First-principles data

Q: What does r2SCAN meta-GGA give for a self-trapped hole in tetragonal Sr₂ZnMoO₆?
A: The polaron stabilization energy is 0.40 eV, the height of the level above the top of the valence band is 1.60 eV and the lattice distortion energy is 1.20 eV.

Task: estimate the r2SCAN meta-GGA result for a self-trapped hole in Zn₂SnSiN₄ (space group Pmn2₁, orthorhombic) (remark: no self-trapped carrier was found).
Answer: polaron stabilization energy 0.00 eV

Q: What does r2SCAN+rVV10 give for a self-trapped electron in C₆H₂PO₂F₅ (space group P2₁, monoclinic)?
A: The polaron stabilization energy is 0.84 eV, the level position below the CBM is 2.02 eV, the lattice distortion energy is 1.18 eV and the activation energy for hopping is 0.45 eV.

Task: estimate the r2SCAN+rVV10 result for a self-trapped electron in In3AlSb4 (space group P-43m) (remark: no self-trapped carrier was found).
Answer: polaron stabilization energy 0.00 eV

Task: estimate the r2SCAN meta-GGA result for a self-trapped electron in SrAgSF (space group P4/nmm, tetragonal) (remark: The perfect crystal gains by a distortion that a defect or a carrier set off in another calculation, so it is probably unstable at 0 K, and these numbers are for the undistorted form; no self-trapped carrier was found).
Answer: polaron stabilization energy 0.00 eV

Q: What does r2SCAN meta-GGA give for a self-trapped hole in platinum(II) sulfide (space group P4₂/mmc, tetragonal) (remark: no self-trapped carrier was found)?
A: The polaron stabilization energy is 0.00 eV.

Q: What does r2SCAN+rVV10 give for a self-trapped hole in InGaAlSb3 (space group Imm2) (remark: no self-trapped carrier was found)?
A: The polaron stabilization energy is 0.00 eV.

Q: What does r2SCAN meta-GGA give for a self-trapped hole in CdZn₄O₅ (space group I4̄m2, tetragonal) (remark: no self-trapped carrier was found)?
A: The polaron stabilization energy is 0.00 eV.

Task: estimate the r2SCAN meta-GGA result for a self-trapped hole in Bi₃In₅S₁₂ (space group C2/m, monoclinic) (remark: no self-trapped carrier was found).
Answer: polaron stabilization energy 0.00 eV

Q: What does r2SCAN+rVV10 give for a self-trapped electron in WMoS4 (space group P-3m1) (remark: no self-trapped carrier was found)?
A: The polaron stabilization energy is 0.00 eV.

Task: estimate the r2SCAN meta-GGA result for a self-trapped electron in CuMgVO₄ (space group Cmcm, orthorhombic).
Answer: polaron stabilization energy 0.24 eV, level position below the CBM 0.68 eV, lattice distortion energy 0.44 eV and activation energy for hopping 0.04 eV

Q: What does r2SCAN meta-GGA give for a self-trapped electron in In₄Sn₃O₁₂ (space group P1, triclinic) (remark: no self-trapped carrier was found)?
A: The polaron stabilization energy is 0.00 eV.

Q: What does r2SCAN meta-GGA give for a self-trapped electron in cadmium germanium nitride (space group I4̄2d, tetragonal) (remark: no self-trapped carrier was found)?
A: The polaron stabilization energy is 0.00 eV.

Q: What does r2SCAN+rVV10 give for a self-trapped electron in β-gallium(II) sulfide (space group P6₃/mmc, hexagonal) (remark: no self-trapped carrier was found)?
A: The polaron stabilization energy is 0.00 eV.

Q: What does r2SCAN+rVV10 give for a self-trapped electron in Te₃SeO₈ (space group P1̄, triclinic)?
A: The polaron stabilization energy is 0.54 eV, the level position below the CBM is 2.34 eV, the lattice distortion energy is 1.80 eV and the activation energy for hopping is 0.45 eV.

Task: estimate the r2SCAN meta-GGA result for a self-trapped hole in ScVO4 (space group Cmcm).
Answer: polaron stabilization energy 0.45 eV, height of the level above the top of the valence band 1.45 eV and lattice distortion energy 1.00 eV

Task: estimate the r2SCAN meta-GGA result for a self-trapped hole in K₂CdO₂ (space group Pbcn, orthorhombic).
Answer: polaron stabilization energy 0.46 eV, height of the level above the top of the valence band 1.09 eV and lattice distortion energy 0.63 eV

Q: What does r2SCAN meta-GGA give for a self-trapped electron in Sr₆Al₇O₁₆F (space group I4̄2d, tetragonal) (remark: no self-trapped carrier was found)?
A: The polaron stabilization energy is 0.00 eV.

Task: estimate the r2SCAN meta-GGA result for a self-trapped hole in Ag2GaBS4 (space group I-4) (remark: no self-trapped carrier was found).
Answer: polaron stabilization energy 0.00 eV

Q: What does r2SCAN+rVV10 give for a self-trapped hole in HgCd₂Te₃ (space group Cmc2₁, orthorhombic) (remark: no self-trapped carrier was found)?
A: The polaron stabilization energy is 0.00 eV.

Q: What does r2SCAN+rVV10 give for a self-trapped electron in CaAl2Si2-type BaCd₂As₂ (remark: no self-trapped carrier was found)?
A: The polaron stabilization energy is 0.00 eV.

Task: estimate the r2SCAN meta-GGA result for a self-trapped hole in filled skutterudite CeFe₄P₁₂ (remark: no self-trapped carrier was found).
Answer: polaron stabilization energy 0.00 eV

Task: estimate the r2SCAN meta-GGA result for a self-trapped electron in scheelite strontium tungstate (space group I4₁/a, tetragonal).
Answer: polaron stabilization energy 0.86 eV, level position below the CBM 1.97 eV, lattice distortion energy 1.11 eV and activation energy for hopping 0.36 eV

Task: estimate the r2SCAN meta-GGA result for a self-trapped hole in wollastonite (calcium metasilicate) (space group P1̄, triclinic).
Answer: polaron stabilization energy 1.13 eV, height of the level above the top of the valence band 2.54 eV, lattice distortion energy 1.41 eV and activation energy for hopping 0.47 eV

Q: What does r2SCAN meta-GGA give for a self-trapped hole in Y₆WO₁₂ (space group R3̄, rhombohedral)?
A: The polaron stabilization energy is 0.74 eV, the height of the level above the top of the valence band is 1.98 eV and the lattice distortion energy is 1.24 eV.

Task: estimate the r2SCAN meta-GGA result for a self-trapped hole in beta-lithium phosphate.
Answer: polaron stabilization energy 0.95 eV, height of the level above the top of the valence band 2.61 eV and lattice distortion energy 1.66 eV

Task: estimate the r2SCAN meta-GGA result for a self-trapped electron in tetragonal beta-bismuth oxide (remark: no self-trapped carrier was found).
Answer: polaron stabilization energy 0.00 eV

Q: What does r2SCAN meta-GGA give for a self-trapped hole in Rb₂ThF₆ (space group P6̄2m, hexagonal)?
A: The polaron stabilization energy is 1.81 eV, the height of the level above the top of the valence band is 4.62 eV, the lattice distortion energy is 2.81 eV and the activation energy for hopping is 0.10 eV.

Q: What does r2SCAN meta-GGA give for a self-trapped hole in monoclinic calcium gallate?
A: The polaron stabilization energy is 1.22 eV, the height of the level above the top of the valence band is 2.87 eV and the lattice distortion energy is 1.65 eV.

Task: estimate the r2SCAN meta-GGA result for a self-trapped hole in Hf₇ZrO₁₆ (space group P1, triclinic).
Answer: polaron stabilization energy 0.54 eV, height of the level above the top of the valence band 1.60 eV and lattice distortion energy 1.06 eV

Q: What does r2SCAN meta-GGA give for a self-trapped electron in Sr2ZnWO6 (space group P21/c) (remark: The perfect crystal gains by a distortion that a defect or a carrier set off in another calculation, so it is probably unstable at 0 K, and these numbers are for the undistorted form)?
A: The polaron stabilization energy is 0.57 eV, the level position below the CBM is 1.52 eV, the lattice distortion energy is 0.95 eV and the activation energy for hopping is 0.18 eV.

Task: estimate the r2SCAN meta-GGA result for a self-trapped hole in Ag2PO3F (space group C2/c).
Answer: polaron stabilization energy 0.93 eV, height of the level above the top of the valence band 1.79 eV, lattice distortion energy 0.86 eV and activation energy for hopping 0.20 eV